Calculated properties

Sc5Sn3 in P63/mcm, r2SCAN lattice parameters and atomic positions | r2SCAN + Boltzmann transport with a constant relaxation time (remark: this method missed its lab check on Hall coefficients for a constant mean free path; a component's sign depends on the scattering that is assumed) | ordinary low-field Hall coefficient RH for B ∥ a at 295 K (negative for electrons) -7.83 ×10⁻¹⁰ m³/C | weak-field ordinary Hall constant at 295 K for a c-axis field (positive if hole-like) 3.53 ×10⁻¹⁰ m³/C | ordinary Hall effect (OHE) coefficient averaged over orientations at 295 K (weak field, negative for electrons) -4.04 ×10⁻¹⁰ m³/C
YNb6Sn6 in P6/mmm, r2SCAN structure | r2SCAN + Boltzmann transport with a constant mean free path (remark: this method missed its lab check; the bands' parts of the mean Hall coefficient nearly cancel, so unequal scattering could change even its sign) | ordinary low-field Hall coefficient RH for B ∥ a at 295 K (negative for electrons) -6.60 ×10⁻¹⁰ m³/C | weak-field ordinary Hall constant at 295 K for a c-axis field (positive if hole-like) 18.6 ×10⁻¹⁰ m³/C | ordinary Hall effect (OHE) coefficient averaged over orientations at 295 K (weak field, negative for electrons) 1.81 ×10⁻¹⁰ m³/C
CaPd3O4 in Pm-3n, r2SCAN structure | r2SCAN + spin-orbit coupling + Boltzmann transport with a constant mean free path (remark: the same calculation in r2SCAN missed its lab check; it has a gap, or nearly one, in some functional, so may be no metal) | ordinary low-field Hall coefficient RH at 295 K (negative for electrons) -5.00 ×10⁻¹⁰ m³/C
Hf2CuGe4 in Cmcm, DFT-r2SCAN optimised structure, c0 < a0 < b0 | PBEsol + Boltzmann transport with a constant mean free path (remark: the same calculation in r2SCAN missed its lab check; a component's sign depends on the scattering that is assumed; so anisotropic that a polycrystal's value can lie far from the mean) | ordinary low-field Hall coefficient RH for B ∥ a at 295 K (negative for electrons) 11.8 ×10⁻¹⁰ m³/C | ordinary low-field Hall coefficient RH for B ∥ b at 295 K (negative for electrons) 2.39 ×10⁻¹⁰ m³/C | weak-field ordinary Hall constant at 295 K for a c-axis field (positive if hole-like) 10.6 ×10⁻¹⁰ m³/C | ordinary Hall effect (OHE) coefficient averaged over orientations at 295 K (weak field, negative for electrons) 8.28 ×10⁻¹⁰ m³/C